{"formula": "Li3LaAs2", "case": "(10-10) thin film, about 11 Å thick", "xc": "DFT (PBEsol)", "ionization energy [eV]": 3.88}
{"formula": "AgRh3Ni3Pt2", "sg": "Cm", "xc": "PET-OMat-S (machine-learned potential)", "bulk modulus [GPa]": 186}
{"formula": "Ag3InAl2Se6", "sg": "I-4", "case": "Zn substituting for Al (ZnAl) (site 3 of 3), 1 in 4", "xc": "hybrid DFT (HSE06)", "remark": "doubtful: it includes the strain energy of another functional's geometry", "substitution energy [eV]": 1.92}
{"formula": "BaSrCdAs2", "sg": "Cmc21", "xc": "DFT (PBEsol)", "computed smallest direct gap [eV]": 0.583}
{"formula": "B20 NiSi", "sg": "P213", "case": "Rh substituting for Ni, 1 in 16", "xc": "PET-OMat-S (machine-learned potential)", "substitution energy [eV]": -0.68}
{"formula": "SrNiSiN", "sg": "P4/nmm", "case": "(100) slab, 3.7 Å film", "xc": "DFT (PBEsol)", "work function [eV]": 2.79}
{"formula": "HfZrAg", "sg": "P4/nmm", "case": "(100) slab, 6.2 Å film", "xc": "DFT (PBEsol)", "density of states within about 0.2 eV of the Fermi level [states/eV per atom]": 1.121}
{"formula": "NaNpCO5", "sg": "Pmn21", "case": "(100) surface, 4.9 Å film", "xc": "hybrid DFT (HSE06)", "ionization energy [eV]": 5.60}
{"formula": "TiPtS3Se", "sg": "Cm", "case": "neutral Pt vacancy, 36-atom cell, from the pure elements", "xc": "DFT-LDA", "remark": "doubtful: it includes the strain energy of another functional's geometry", "formation energy [eV]": 2.84}
{"formula": "Ba2RhNi", "sg": "R3m", "case": "neutral Ba vacancy (site 1 of 2), 28-atom cell", "xc": "DFT (r2SCAN)", "density of states within about 0.4 eV of the Fermi level [states/eV per atom]": 1.094, "spin polarisation near the Fermi level [%]": 0.79, "net spin moment of the cell [μB]": 3.468, "largest spin moment on one atom [μB]": 0.102}
{"formula": "SrMg2SnSi", "sg": "I4mm", "case": "(100) slab, 9.2 Å film", "xc": "hybrid DFT (HSE06)", "density of states within about 0.2 eV of the Fermi level [states/eV per atom]": 0.317}
{"formula": "SrCuInSe3", "sg": "P21/m", "case": "(010) slab, 8.1 Å film", "xc": "DFT (PBEsol)", "ionization energy [eV]": 5.00}
{"formula": "Sc2Pd4ZnIn", "sg": "R-3m", "xc": "DFT (r2SCAN)", "formation energy [eV per atom]": -0.85}
{"formula": "NbMo2Se4Te2", "sg": "Cm", "xc": "r²SCAN+D3(BJ)", "volume [Å³ per atom]": 22.7}
{"formula": "Sc4Te3Se", "sg": "Pm-3m", "xc": "DFT (PBEsol)", "remark": "doubtful: the cell and its end members may not have kept one structure", "energy of mixing from ScSe and ScTe in the Fm-3m structure [meV/atom]": 45.43}
{"formula": "SnS", "sg": "P4/nmm", "case": "(001) slab, 23.0 Å film", "xc": "MVS", "ionization energy [eV]": 4.41, "measured": "SnS (Pnma): ionisation energy = 4.71 eV (single crystal, 300 K, XPS)"}
{"formula": "ScSe5", "sg": "Cmcm", "case": "nanosheet, 1 layer", "xc": "r²SCAN+D3(BJ)", "mean distance to the nearest neighbour [Å]": 2.507, "height between the outermost atoms [Å]": 5.689, "lattice constant a [Å]": 3.516, "lattice constant b [Å]": 12.37}
{"formula": "Ba4Ga3Ge", "sg": "Pmm2", "case": "neutral vacant Ba site (VBa) (next to 8 Ba, 3 Ga and 4 Ge), 32-atom cell, from the pure elements", "xc": "r²SCAN+D3(BJ)", "formation energy [eV]": 2.20}
{"formula": "Sc4GaAl2N7", "sg": "Cm", "case": "Pb substituting for Sc (site 3 of 4), 1 in 12", "xc": "DFT (r2SCAN)", "lattice constant a [Å]": 13.48, "lattice constant b [Å]": 3.079, "lattice constant c [Å]": 7.597, "mean distance from the doped site to its 6 nearest neighbours [Å]": 2.262, "change in volume per atom [%]": 1.239}
{"formula": "h-BN", "sg": "P63/mmc", "case": "sheet, 2 layers", "xc": "hybrid DFT (HSE06)", "electron affinity [eV]": 0.85, "measured": "BN (cubic, F-43m): electron affinity = -0.3 eV"}
{"formula": "Ti4MnSe8", "sg": "F-43m", "case": "(001) slab, 15.5 Å film", "xc": "DFT (r2SCAN)", "density of states within about 0.2 eV of the Fermi level [states/eV per atom]": 0.448, "spin polarisation near the Fermi level [%]": 88.22, "largest spin moment on one atom [μB]": 4.369}
{"formula": "SnSe2", "sg": "R-3m", "case": "sheet, 1 layer", "xc": "MS-PBEl", "ionization energy [eV]": 6.07}
{"formula": "Rb2InBiBr5Cl", "sg": "P1", "xc": "HLE16", "hole mass (harmonic mean over directions) [m_e]": 0.426}
{"formula": "Ti2TaMo3", "sg": "P3m1", "case": "neutral Ti-on-Ta antisite, 36-atom cell, from the pure elements", "xc": "r²SCAN+SOC", "remark": "doubtful: it includes the strain energy of another functional's geometry", "formation energy [eV]": 0.12}